First-principles data

## Ti3Fe3As2P (P-6)
rSCAN results
remark: doubtful: it includes the strain energy of another functional's geometry
energy of mixing from TiFeP and TiFeAs in the P-62m structure: 2.145 meV/atom

## Ti3Fe3AsP2 (P-62m)
rSCAN results
remark: doubtful: it includes the strain energy of another functional's geometry
energy of mixing from TiFeP and TiFeAs in the P-62m structure: 10.12 meV/atom